DFT results

O⁻ + WF4(AsH3)⁺ ion-pair channel of gas-phase WOF4(AsH3) under electron impact by PBE0-D3(BJ)//ωB97X-D3(BJ) (remark: not checked against measurements) -> Eth (thermochemical, 0 K) 13.27 eV